Calculated properties

We ran DFT (r2SCAN) on a defect pair of antimony at a substitutional site and arsenic at a substitutional site (Sb<sub>Si</sub>–As<sub>Si</sub>) in Si (M<sub>tot</sub> = 0 μ_B at q = +2, M<sub>tot</sub> = 1 μ_B at q = +1) (remark: the pair isn't bound at some charges; this method missed its lab check) and found that its transition level above valence band (+2/+1) is 0.46 eV and its transition level below conduction band (+2/+1) is 0.31 eV.
We ran DD-RSH-CAM on selenium incorporated on the oxygen sublattice (Se<sub>O</sub>) in corundum-type Ga<sub>2</sub>O<sub>3</sub> (remark: the host's gap may be too wide) and found that its transition level above valence band (+5/+4) is 2.19 eV, its transition level below conduction band (+5/+4) is 3.70 eV, its transition level above valence band (+4/0) is 3.03 eV and its transition level below conduction band (+4/0) is 2.86 eV.
We ran DD-RSH-CAM on fluorine incorporated on the arsenic sublattice (F<sub>As</sub>) in ordered Ga<sub>0.875</sub>Al<sub>0.125</sub>As (F-43m) (ordered alloy, 16e site, 1 Al + 3 Ga neighbours at a mean 2.45 Å) (remark: spin-orbit coupling matters here, and is left out) and found that its transition level above valence band (+2/0) is 0.59 eV and its transition level below conduction band (+2/0) is 1.12 eV.
When W_i in amorphous Si<sub>4</sub>O<sub>5</sub>N<sub>2</sub> (averaged over the lowest-energy site in each cell) is calculated with DD-PBE0 on r2SCAN geometries (remark: not checked against measurements; a learned potential made the glass), the transition level above valence band (+3/+2) is 1.61 eV, the transition level above valence band (+2/+1) is 2.82 eV and the transition level above valence band (+1/0) is 3.54 eV.
When a defect pair of an oxygen interstitial and lanthanum incorporated on the aluminum sublattice (O<sub>i</sub>–La<sub>Al</sub>) in alpha-Al<sub>2</sub>O<sub>3</sub> (charge-state-specific ground-state geometry) is calculated with hybrid DFT (HSE06) (remark: not checked against measurements), the transition level above valence band (0/-2) is 4.29 eV, the pressure coefficient of the transition level's height above the valence band (0/-2) is 7 meV/GPa and the pressure coefficient of the transition level's depth below the conduction band (0/-2) is 45 meV/GPa.
We ran DFT (r2SCAN) on a defect pair of silicon on the hafnium site and nitrogen incorporated on the oxygen sublattice (Si<sub>Hf</sub>–N<sub>O</sub>) in zircon-type HfSiO<sub>4</sub> (charge-state-specific ground-state geometry) (remark: not checked against measurements) and found that its transition level above valence band (+1/0) is 1.35 eV, its pressure coefficient of the transition level's height above the valence band (+1/0) is -4 meV/GPa and its pressure coefficient of the transition level's depth below the conduction band (+1/0) is 29 meV/GPa.
We ran hybrid DFT (HSE06) on rhodium incorporated on the indium sublattice (Rh<sub>In</sub>) in ordered In<sub>0.25</sub>Al<sub>0.75</sub>As (P-43m) (atomically ordered alloy) (remark: less sure for a partly filled d or f shell) and found that its transition level above valence band (+1/0) is 0.61 eV, its transition level below conduction band (+1/0) is 1.55 eV, its transition level above valence band (0/-1) is 0.90 eV and its transition level below conduction band (0/-1) is 1.25 eV.
We ran HISS on carbon incorporated on the oxygen sublattice (C<sub>O</sub>) in monoclinic ZrO<sub>2</sub> (O site type: 3 × Zr at mean 2.09 Å, spin polarization 1 μB at q = +1 and 0 μB at q = 0, metastable minimum used for q = 0) (remark: one charge is never the lowest (negative U); this method missed its lab check) and found that its transition level above valence band (+1/0) is 4.16 eV and its transition level below conduction band (+1/0) is 1.98 eV.
When Re at the Sn position in tetragonal rutile tin(IV) oxide (spin magnetic moments of 1 and 2 μB in charge states +2 and +1, respectively) is calculated with DFT (r2SCAN) (remark: this method missed its lab check), the transition level above valence band (+2/+1) is 1.14 eV and the transition level below conduction band (+2/+1) is 0.64 eV.
When rhodium incorporated on the gallium sublattice (Rh<sub>Ga</sub>) in ordered Ga<sub>0.75</sub>Al<sub>0.25</sub>P (P-43m) (atomically ordered alloy) is calculated with hybrid DFT (HSE06) (remark: less sure for a partly filled d or f shell; a lower state may be missing), the transition level above valence band (+1/0) is 0.54 eV, the transition level below conduction band (+1/0) is 1.75 eV, the transition level above valence band (0/-1) is 1.14 eV and the transition level below conduction band (0/-1) is 1.15 eV.
When Rh on Si's site in Si2CN4 (Aea2) is calculated with G0W0 from r2SCAN + r2SCAN relaxation energies (remark: less sure for a partly filled d or f shell; the host's gap may be too narrow; not converged with the cell's size; not checked against measurements), the transition level above valence band (+1/0) is 1.47 eV, the transition level above valence band (0/-1) is 2.77 eV and the transition level above valence band (-1/-2) is 4.42 eV.
When a defect pair of silicon incorporated on the hafnium sublattice and silicon incorporated on the hafnium sublattice (Si<sub>Hf</sub>–Si<sub>Hf</sub>) in monoclinic HfO<sub>2</sub> (P2<sub>1</sub>/c) (charge-state-specific ground-state geometry) is calculated with hybrid DFT (HSE06) (remark: not checked against measurements), the transition level above valence band (+1/0) is 0.90 eV, the pressure coefficient of the transition level's height above the valence band (+1/0) is -7 meV/GPa and the pressure coefficient of the transition level's depth below the conduction band (+1/0) is 8 meV/GPa.
We ran rev-vdW-DF2 on C_S in the top S plane paired with the nearest-site C_S in the bottom plane of free-standing ML 2H-MoS<sub>2</sub> (remark: such values missed their lab check) and found that its transition level above valence band (-1/-2) is 1.94 eV, its transition level below conduction band (-1/-2) is -0.21 eV and its transition level relative to the vacuum level (-1/-2) is -4.22 eV.
We ran r2SCAN with HSE06 band edges on gold incorporated on the hafnium sublattice (Au<sub>Hf</sub>) in ordered Hf<sub>0.5</sub>Zr<sub>0.5</sub>O<sub>2</sub> (P2<sub>1</sub>) (atomically ordered alloy) (remark: spin-orbit coupling matters here, and is left out; less sure for a partly filled d or f shell; the host's gap may be too narrow) and found that its transition level above valence band (+1/0) is 1.37 eV, its transition level below conduction band (+1/0) is 4.34 eV, its transition level above valence band (0/-1) is 1.65 eV, its transition level below conduction band (0/-1) is 4.06 eV, its transition level above valence band (-1/-2) is 3.01 eV and its transition level below conduction band (-1/-2) is 2.70 eV.
When platinum at an interstitial site (Pt<sub>i</sub>) in zinc blende BP (F-43m) is calculated with r2SCAN with HSE06 band edges (remark: a lower state may be missing; spin-orbit coupling matters here, and is left out; less sure for a partly filled d or f shell), the transition level above valence band (+1/0) is 0.53 eV and the transition level below conduction band (+1/0) is 1.43 eV.
We ran DFT (r2SCAN) on cobalt incorporated on the yttrium sublattice (Co<sub>Y</sub>) in cubic Y<sub>2</sub>O<sub>3</sub> (at the Y site with 6 O neighbors (average distance 2.28 Å), spin moment 4 μB in the 0 charge state and 3 μB in the -1 charge state) (remark: this method missed its lab check) and found that its transition level above valence band (0/-1) is 1.77 eV and its transition level below conduction band (0/-1) is 2.90 eV.